{"compound": "trigonal ordered MoS1.25Se0.75", "space_group": "P3m1", "system": "Fe_{Mo} (site 3 of 4), site fraction 1/12", "method": "PBE+D3(BJ)", "substitution energy [eV]": 2.91}
{"compound": "orthorhombic Ga2BAs3", "space_group": "Imm2", "system": "(100) surface, d_slab = 7.6 Å", "method": "revPBE+D3(BJ)", "remark": "doubtful: it includes the strain energy of another functional's geometry", "specific surface energy [J/m2]": 0.97}
{"compound": "C54 titanium digermanide", "space_group": "Fddd", "system": "(010) surface, d_slab = 8.5 Å", "method": "DFT-r2SCAN", "density of states within about 0.2 eV of the Fermi energy [states/eV per atom]": 0.483}
{"compound": "δ-tungsten mononitride", "space_group": "P-6m2", "system": "(11-20) surface, d_slab = 5.7 Å", "method": "PET-OMAD-S (machine-learned potential)", "specific surface energy [J/m2]": 1.80}